crystal & symmetry & functional & shear modulus G [GPa] & E-modulus [GPa] & Poisson coefficient & ρ_calc [g cm⁻³] & modulus of hydrostatic compression [GPa] & universal anisotropic index \\
\hline
orthorhombic B5CuLuO10 & Ibam, orthorhombic & r2SCAN & 64.1 & 167 & 0.30 & 4.56 & 108 & 4.4 \\
tetragonal Pt9RhTi2 & P4/mmm, tetragonal & r2SCAN & 102 & 270 & 0.32 & 18 & 254 & 0.33 \\
hexagonal NSi3Ti5 & P6_3/mcm, hexagonal & r2SCAN & 130 & 312 & 0.20 & 4.59 & 171 & 0.01 \\
monoclinic Ag2IrY8 & C2/m, monoclinic & r2SCAN & 24.0 & 63.3 & 0.32 & 6.22 & 57.6 & 0.79 \\